compound & case & method & remark & result \\
\hline
Si vacancy near the interface of HfO2/SiO2 on Si0.75Ge0.25(001) strained to Si & 1.7 Å into the Si0.75Ge0.25 from interface 1, the upper (001) face of Si0.75Ge0.25 against SiO2, at a site bonded to 1 Ge + 3 Si & TASK & one site in one model; one charge is only metastable; a nearby site is lower; a lower state of another sort isn't counted; includes a wider rearrangement of the stack; the same calculation in HSE06 missed its lab check & E$_t$ − E$_v$ (+1/0), Si$_{0.75}$Ge$_{0.25}$ -0.36 eV \\
CH$_3$N adsorbate on the Si termination of TiSi(210) (axis convention b < c < a) & - & RPBE//rev-vdW-DF2 & the same calculation in rev-vdW-DF2 missed its lab check & formation energy relative to CH$_4$(g), NH$_3$(g) and H$_2$(g) 0.71 eV \\
O-site vacancy in 3:1 In:Ga amorphous oxide (cation atomic ratio) & 180-atom model no. 8 & DD-PBE0 + transition-state theory with r2SCAN prefactors & a learned potential made the glass; not checked against measurements; the highest saddle's energy is only estimated; corrected for the glass's own relaxation & log10 D (cm²/s) at 100 °C, q = +2 -21.5; log10 D (cm²/s) at 200 °C, q = +2 -16.8; log10 D (cm²/s) at 300 °C, q = +2 -13.8; log10 D (cm²/s) at 400 °C, q = +2 -11.7 \\
BF3 adsorbed on hydroxylated rutile SnO2(110), with 4.7 terminal OH and 4.7 bridging OH per nm² & coverage 0.78 per nm², intact & r2SCAN+rVV10 & not checked against measurements; depends on the slab's thickness; a bond of the surface opens & adsorption energy, defined as E(adsorbate/surface) − E(surface) − E(free adsorbate) -1.33 eV \\